First-principles data

| Formula | System | Functional | Remark | Result |
|---|---|---|---|---|
| gaseous WCl2⁻ | anion of: tungsten dichloride | ωB97M-V//ωB97X-D3(BJ) | a ground state's spin is unsure | spin multiplicity of the ground state 4 |
| gaseous RuCl4⁺ | cation of: ruthenium tetrachloride | ωB97M-V//ωB97X-D3(BJ) | - | spin multiplicity of the ground state 2 |
| gaseous HfClBr⁻ | anion of: bromochlorohafnium | ωB97M-V//ωB97X-D3(BJ) | - | spin multiplicity of the ground state 2 |
| gaseous Rh(iPr-amd)⁺ | cation of: (N,N'-diisopropylacetamidinato)rhodium | ωB97M-V//ωB97X-D3(BJ) | - | spin multiplicity of the ground state 2 |
| gaseous W(NtBu)(NMe2)⁻ | anion of: (tert-butylimido)(dimethylamido)tungsten | ωB97M-V//ωB97X-D3(BJ) | a ground state's spin is unsure | spin multiplicity of the ground state 3 |
| gaseous CoCl2(OH)⁻ | anion of: dichloro(hydroxo)cobalt | ωB97M-V//ωB97X-D3(BJ) | - | spin multiplicity of the ground state 4 |
| gaseous Cr(thd)3 | thd: 2,2,6,6-tetramethyl-3,5-heptanedionato | ωB97M-V//PBE0-D3(BJ) | - | ground-state spin multiplicity 4 |
| gaseous WOS⁻ | anion of: oxosulfidotungsten | ωB97M-V//ωB97X-D3(BJ) | - | spin multiplicity of the ground state 4 |
| gaseous FeCp(NH2)⁺ | cation of: amido(cyclopentadienyl)iron | ωB97M-V//ωB97X-D3(BJ) | a structure keeps a stray imaginary mode | spin multiplicity of the ground state 4 |
| gaseous PdO | name: palladium monoxide | ωB97M-V//ωB97X-D3(BJ) | - | spin multiplicity of the ground state 3 |
| gaseous TiCp(NH2)2⁺ | cation of: diamido(cyclopentadienyl)titanium | ωB97M-V//ωB97X-D3(BJ) | - | spin multiplicity of the ground state 1 |
| gaseous ZnMe⁻ | anion of: methylzinc | ωB97M-V//ωB97X-D3(BJ) | - | spin multiplicity of the ground state 1 |
| gaseous Pt(acac)⁺ | cation of: (acetylacetonato)platinum | ωB97M-V//ωB97X-D3(BJ) | - | spin multiplicity of the ground state 1 |
| gaseous MnBr | - | ωB97M-V//PBE0-D3(BJ) | - | ground-state spin multiplicity 7 |
| gaseous RuCl2(CO)4 | name: tetracarbonyldichlororuthenium | ωB97M-V//ωB97X-D3(BJ) | - | spin multiplicity of the ground state 1 |
| gaseous Zr(SH)3⁺ | cation of: tris(sulfanyl)zirconium | ωB97M-V//ωB97X-D3(BJ) | - | spin multiplicity of the ground state 1 |
| gaseous AuO⁺ | cation of: gold monoxide | ωB97M-V//ωB97X-D3(BJ) | - | spin multiplicity of the ground state 3 |
| gaseous Rh(NMe2) | name: (dimethylamido)rhodium | ωB97M-V//ωB97X-D3(BJ) | - | spin multiplicity of the ground state 3 |
| gaseous TaI4 | - | ωB97M-V//PBE0-D3(BJ) | - | ground-state spin multiplicity 2 |
| gaseous RuO(chd)(CO)2 | chd: 1,3-cyclohexadiene | ωB97M-V//ωB97X-D3(BJ) | a species has a lower, rearranged form | ground-state spin multiplicity 1 |
| gaseous ReH(CO)5 | - | ωB97M-V//PBE0-D3(BJ) | - | ground-state spin multiplicity 1 |
| gaseous Mo(CO)4(PF3)⁺ | cation of: tetracarbonyl(trifluorophosphine)molybdenum | ωB97M-V//ωB97X-D3(BJ) | - | spin multiplicity of the ground state 2 |
| gaseous Ta(NEtMe)3⁻ | anion of: tris(ethylmethylamido)tantalum | ωB97M-V//ωB97X-D3(BJ) | the ion is at best metastable | spin multiplicity of the ground state 2 |
| gaseous IrI⁺ | cation of: iridium monoiodide | ωB97M-V//ωB97X-D3(BJ) | the ion may have a lower form | spin multiplicity of the ground state 4 |